r2SCAN+rVV10 gives C16H12N6O2 [P2_1/c] a hole effective mass at 2° from [101] of 3.0 m_e and a hole effective mass at 11° from [10−1] of 9.8 m_e. r2SCAN+rVV10 shifted to the HSE06 gap gives C2H4AlCl4Cu [Pna2_1] a lowest photon energy with direct absorption coefficient α_dir ≥ 1 μm⁻¹ of 5.44 eV, a calculated offset of the absorption onset above the band gap of 0.06 eV, a lowest photon energy with direct absorption coefficient α_dir ≥ 10 μm⁻¹ of 5.58 eV, an α_dir(589 nm) of 0.00 per μm and a theoretical maximum power conversion efficiency of a 0.5 μm thick solar cell from direct absorption of 0.0 %. DFT-r2SCAN gives Pu2Ti2O5Se2 [I4/mmm] a degree of transport spin polarisation of 100 %. DFT-r2SCAN predicts that Au2Zn3 [Cmcm] has a bulk modulus K of 125 GPa. DFT-r2SCAN gives ZrNi5B2 [Immm] a formation energy per atom of -0.46 eV/atom. r2SCAN+rVV10 predicts that La6SbP3S2 [C2/m] has an avg. Bader vol. (La) of 22.8 Å³, an avg. Bader vol. (Sb) of 40.1 Å³, an avg. Bader vol. (P) of 32.5 Å³ and an avg. Bader vol. (S) of 30.9 Å³. DFT-r2SCAN gives KZr2(AsO4)3 [R-3c] a 11 component of the elastic stiffness tensor in Voigt notation of 153 GPa, a 12 component of the elastic stiffness tensor in Voigt notation of 82.7 GPa, a 13 component of the elastic stiffness tensor in Voigt notation of 79.2 GPa, a 33 component of the elastic stiffness tensor in Voigt notation of 131 GPa, a 44 component of the elastic stiffness tensor in Voigt notation of 51.1 GPa and a 14 component of the elastic stiffness tensor in Voigt notation of -13.2 GPa. r2SCAN + spin-orbit coupling predicts that NaLa2PaSe6 [R3] has a valence-band spin splitting of 48 meV, a spin-splitting coefficient αVB of 0.26 eV Å and a conduction-band spin splitting Δc of 44 meV.